| crystal | space group | theory | result |
|---|---|---|---|
| tetragonal Ca1 F4 Sr1 | P4/mmm, no. 123 | r2SCAN+rVV10 | ρ 3.87 g cm⁻³; signed distance to the hull of all other phases (positive above) 17 meV per atom; energy of cohesion 5.54 eV/atom |
| tetragonal Mg1 Te4 Zn3 | I-42m, no. 121 | r2SCAN+rVV10 | ρ 5.16 g cm⁻³; signed distance to the hull of all other phases (positive above) 14 meV per atom; energy of cohesion 2.75 eV/atom |
| eta-Mo$_{4}$O$_{11}$ | - | r²SCAN | ρ 4.14 g cm⁻³; signed distance to the hull of all other phases (positive above) -5 meV per atom; energy of cohesion 5.70 eV/atom; DOS at the Fermi level 0.11 per eV per atom |
| monoclinic Ag2 Hg1 S1 Se3 Si1 | Cm, no. 8 | r²SCAN | ρ 5.96 g cm⁻³; signed distance to the hull of all other phases (positive above) 33 meV per atom; energy of cohesion 3.02 eV/atom |